HfN5Zr4 [I4/mmm, tetragonal], Nb dopant on a Zr site (site 2 of 2), Nb doping level: 12.5% / DFT (LDA) / DOS within ~0.4 eV of E_F: 0.344 states/eV per atom
Sr2AgCuAs2 [P-6m2] / DFT (r2SCAN) / lattice parameter a: 4.407 Å / c-axis length: 8.460 Å
Fe8Zn [I4/mmm, tetragonal], neutral Zn antisite on the Fe site (14-fold site), supercell of 27 atoms, under zinc-rich conditions / DFT (r2SCAN) / defect formation enthalpy ΔH_f: 0.12 eV
AuBaScTe3 (110) [Cmcm, orthorhombic], 4.2-Å-thick slab / DFT (LDA) (remark: doubtful: the cells may differ in a second way, such as a distortion that only some of them made, so their differences needn't come from the stated change) / ionization potential (IP): 4.64 eV
AsGa2InN2 (11-20) [P3m1, trigonal], 5.3-Å-thick slab / optB88-vdW (remark: doubtful: it includes the strain energy of another functional's geometry) / surface formation energy: 0.85 J/m²
C2SiTaTi2 [P-3m1, trigonal], neutral Si antisite on the C site (next to 3 Ta and 3 Ti), 48-atom supercell / DFT (LDA) / DOS within ~0.4 eV of E_F: 0.288 states/eV per atom
Ti4Zr2C5 [R-3m], neutral Ti interstitial, 33-atom cell, from the pure elements / DFT (PBEsol) / defect formation enthalpy ΔH_f: 1.47 eV
Cu9NiPt2 [P-3m1, trigonal] / SevenNet-0 (machine-learned potential) / single-crystal elastic constant C44: 37.46 GPa / ν_VRH: 0.372 / v_L (polycrystal): 4.346 km/s / polycrystalline shear wave velocity: 1.962 km/s / Debye temperature derived from elastic moduli: 284.2 K